Computed values

Q: What does HSE06 give for O-deficient site (V_O) with added H close to the a-Al2O3/a-SiO2 interface (0.5 Å into the amorphous SiO2 from interface 1) (remark: one site in one model; a metastable level; the defect moves or rebonds away from this site; includes a wider rearrangement of the stack; this method missed its lab check)?
A: The trap energy ET − EV for the 0/-1 transition, with respect to the a-Al2O3 valence band is 3.68 eV.

Q: What does HSE06 give for the C interstitial near the Al2O3/4H-SiC(0001) interface (3.1 Å into the amorphous Al2O3 from interface 1, the Si face, (0001), of 4H-SiC against Al2O3, bonded to 1 Al + 2 O at charge +2, bonded to 4 Al at charge -4) (remark: one site in one model; a metastable level; its depth differs with its charge; this method missed its lab check)?
A: The trap energy ET − EV for the +1/0 transition, with respect to the a-Al2O3 valence band is 2.89 eV and the Ec − E(+1/0), amorphous Al2O3 is 2.55 eV.